GeBi2Se2Te2 (space group Imm2) / GGA-PBEsol / V/N 30 A^3/atom
ZrTaNb4N6 (space group C2/m), at 2.5 GPa / r²SCAN / average DOS within approximately ±0.4 eV of the Fermi level 0.292 states/eV per atom
ordered ZnS₀.₅Se₀.₅ (space group #166), lattice parameters set to Sn₂SSe values / GGA-PBE (remark: doubtful) / average DOS within approximately ±0.2 eV of the Fermi level 0.335 states/eV per atom
WMoTe4, sheet / GGA-PBE / effective mass of electrons 0.43 mₑ